Simulation summary

| Formula | Symmetry | Case | Method | Remark | Result |
|---|---|---|---|---|---|
| CuCsAs | #12 | - | PET-OMAD-S (machine-learned potential) | - | formation energy -0.3 eV per atom |
| AlInCaSe4 | #82 | (100) plane strained biaxially by -2% | DFT (PBEsol) | doubtful | hole mass (harmonic mean over directions) 0.532 m_e |
| ZnPb2S3 | #71 | - | DFT-LDA | - | formation energy -0.6 eV per atom |
| SnSrS3 | #63 | - | hybrid DFT (HSE06) | - | calculated smallest direct gap 1.153 eV; hole mass (harmonic mean over directions) 0.621 m_e |
| Pd2NpGe2 | #139 | - | DFT (r2SCAN) | - | density of states within about 0.2 eV of the Fermi level 0.701 states/eV per atom; spin polarisation near the Fermi level 9.15 %; largest spin moment on one atom 3.898 μB |
| Co5Mn4 | #139 | [100] axis strained uniaxially by +2.4% | DFT (r2SCAN) | - | volume 12 Å³ per atom |
| CdZn4La6Si | #65 | - | vdW-DF-cx | - | density of states within about 0.4 eV of the Fermi level 0.888 states/eV per atom |
| Sr4SSe3 | #65 | keeping the Ba4SSe3 lattice | DFT (PBEsol) | - | shear modulus (Hill average) 19.92 GPa; Young's modulus (Hill average) 45.56 GPa; Poisson's ratio (Hill average) 0.144; longitudinal speed of sound in a polycrystal 3.571 km/s; transverse speed of sound in a polycrystal 2.304 km/s |